Calculations on Y5GaTe4 (I4/m) with r2SCAN+rVV10 yield a ρ_calc of 5.97 g/cm3, an E_hull (compound itself excluded from the hull) of 7 meV/atom, a cohesive energy of the solid of 4.94 eV per atom and a density of states at the Fermi level of 0.36 per eV per atom.
Calculations on Ba(O2)2 (C2/c) with r2SCAN+rVV10 yield a ρ_calc of 4.75 g/cm3, an E_hull (compound itself excluded from the hull) of 47 meV/atom, a cohesive energy of the solid of 4.00 eV per atom and a density of states at the Fermi level of 0.41 per eV per atom.
Calculations on Al4SiC4 (Pnma, #62) with r2SCAN+rVV10 yield a ρ_calc of 3.05 g/cm3, an E_hull (compound itself excluded from the hull) of 33 meV/atom and a cohesive energy of the solid of 5.84 eV per atom. In experiments on Al4SiC4 (hexagonal, P63mc), the density is 3.03 g/cm³.
With r2SCAN+rVV10, we obtain for RbInTe2 (I4/mcm, #140) a ρ_calc of 5.27 g/cm3, an E_hull (compound itself excluded from the hull) of -83 meV/atom and a cohesive energy of the solid of 3.02 eV per atom.
With r²SCAN, we obtain for W3CrB4 (Amm2, #38) a ρ_calc of 13.44 g/cm3, an E_hull (compound itself excluded from the hull) of 0 meV/atom, a cohesive energy of the solid of 6.91 eV per atom and a density of states at the Fermi level of 0.39 per eV per atom.
Calculations on Co5B2P (I4/mcm) with r²SCAN yield a ρ_calc of 7.89 g/cm3, an E_hull (compound itself excluded from the hull) of 62 meV/atom, a cohesive energy of the solid of 5.18 eV per atom and a density of states at the Fermi level of 0.47 per eV per atom.
Calculations on V5Mo (P-3m1, #164) with r²SCAN yield a ρ_calc of 7.05 g/cm3, an E_hull (compound itself excluded from the hull) of 3 meV/atom, a cohesive energy of the solid of 4.89 eV per atom and a density of states at the Fermi level of 1.12 per eV per atom.
Calculations on Ca2ScO3 (Immm) with r²SCAN yield a ρ_calc of 3.79 g/cm3, an E_hull (compound itself excluded from the hull) of 92 meV/atom, a cohesive energy of the solid of 5.92 eV per atom and a density of states at the Fermi level of 0.28 per eV per atom.